Calculated properties

Crystal & Symmetry & Method & Result \\
\hline
Ti6FeGa2 & P-62m & r2SCAN & magnetic polarization J 0.10 T; spin polarization of the density of states at the Fermi level -4 % \\
TlV$_{2}$Cl$_{6}$ & C2/m, No. 12 & r2SCAN+U+rVV10 & magnetic polarization J 0.24 T; spin polarization of the density of states at the Fermi level 100 % \\
VCr$_{2}$Ga & Ama2, No. 40 & r2SCAN & magnetic polarization J 0.098 T; spin polarization of the density of states at the Fermi level -32 % \\
NaRa$_{3}$PdO$_{6}$ & R$\bar{3}$c, No. 167 & r2SCAN & magnetic polarization J 0.062 T; spin polarization of the density of states at the Fermi level -98 % \\
Li$_{14}$Cu$_{2}$S$_{9}$ & P$\bar{3}$, No. 147 & r2SCAN & magnetic polarization J 0.057 T; spin polarization of the density of states at the Fermi level -94 % \\
(NH$_{4}$)$_{2}$CrF$_{5}$·6H$_{2}$O & P$\bar{3}$c1, No. 165 & r2SCAN+U+rVV10 & magnetic polarization J 0.13 T \\
CrRhAl$_{5}$ & P4/mmm, No. 123 & r2SCAN & magnetic polarization J 0.34 T; spin polarization of the density of states at the Fermi level 9 % \\
AgB2O4 & I-42d & r2SCAN & magnetic polarization J 0.11 T \\
CuCo5Se8 & F-43m & r2SCAN & magnetic polarization J 0.095 T; spin polarization of the density of states at the Fermi level 82 % \\
La$_{3}$Ni$_{2}$ & C2/m, No. 12 & r2SCAN & magnetic polarization J 0.030 T; spin polarization of the density of states at the Fermi level 6 % \\
CoNiGa$_{2}$ & Cmcm, No. 63 & r2SCAN & magnetic polarization J 0.32 T; spin polarization of the density of states at the Fermi level 24 % \\
La5Ga2Te2 & Cmce & r2SCAN+rVV10 & magnetic polarization J 0.12 T; spin polarization of the density of states at the Fermi level 43 % \\
Na$_{2}$ZnF$_{5}$ & Immm, No. 71 & r2SCAN & magnetic polarization J 0.11 T; spin polarization of the density of states at the Fermi level -100 % \\
Ce$_{3}$SiN$_{5}$ & I4/mcm, No. 140 & r2SCAN & magnetic polarization J 0.097 T; spin polarization of the density of states at the Fermi level 81 % \\
Cr$_{2}$RuRh & Cm, No. 8 & r2SCAN & magnetic polarization J 0.036 T; spin polarization of the density of states at the Fermi level -3 % \\
Ba6IrO & P-31m & r2SCAN+rVV10 & magnetic polarization J 0.019 T; spin polarization of the density of states at the Fermi level 19 % \\
Ti$_{5}$Mn$_{4}$Au & P4/mmm, No. 123 & r2SCAN & magnetic polarization J 0.18 T; spin polarization of the density of states at the Fermi level -34 % \\
PuHCl2 & R3m & r2SCAN+rVV10 & magnetic polarization J 0.70 T \\
Na$_{3}$PuS$_{4}$ & P2/c, No. 13 & r2SCAN & magnetic polarization J 0.19 T \\
YPuO$_{4}$ & P4/mmm, No. 123 & r2SCAN & magnetic polarization J 0.47 T \\
BaGd$_{2}$Se$_{4}$ & Pnma, No. 62 & r2SCAN+rVV10 & magnetic polarization J 0.20 T \\
Fr$_{2}$NpCl$_{6}$ & Fm$\bar{3}$m, No. 225 & r2SCAN+U & magnetic polarization J 0.11 T \\
K$_{2}$LiZn$_{3}$F$_{12}$ & R$\bar{3}$m, No. 166 & r2SCAN & magnetic polarization J 0.14 T; spin polarization of the density of states at the Fermi level -100 % \\
CrSCl (chromium sulfide chloride) & R3m, No. 160 & r2SCAN+rVV10 & magnetic polarization J 0.59 T \\
V$_{3}$Sb(PO$_{4}$)$_{6}$ & P1, No. 1 & r2SCAN & magnetic polarization J 0.054 T \\
NbFe$_{4}$Co & F$\bar{4}$3m, No. 216 & r2SCAN & magnetic polarization J 1.53 T; spin polarization of the density of states at the Fermi level -61 % \\
CaFeP & P4/nmm, No. 129 & r2SCAN+rVV10 & magnetic polarization J 0.66 T; spin polarization of the density of states at the Fermi level -46 % \\
CoTi$_{2}$Te$_{4}$ & C2/m, No. 12 & r2SCAN & magnetic polarization J 0.21 T; spin polarization of the density of states at the Fermi level 99 % \\
NbV$_{3}$Cr$_{4}$ & P4/mmm, No. 123 & r2SCAN & magnetic polarization J 0.31 T; spin polarization of the density of states at the Fermi level -71 % \\
LaY$_{4}$Mg$_{5}$ & P4/mmm, No. 123 & r2SCAN & magnetic polarization J 0.009 T; spin polarization of the density of states at the Fermi level -8 % \\
NaPuO(PO$_{4}$) & C2/c, No. 15 & r2SCAN & magnetic polarization J 0.40 T \\
La3CeCu2O8 & P4mm & r2SCAN+U & magnetic polarization J 0.021 T; spin polarization of the density of states at the Fermi level 68 % \\